First-principles data

We ran r2SCAN meta-GGA on monoclinic pentavanadium octasulfide (C2/m) and found that its shear modulus is 51 GPa and its Young's modulus is 124 GPa.
We ran r2SCAN meta-GGA on trigonal Ge3SiO8 (P3_2) and found that its volume is 13 Å³ per atom.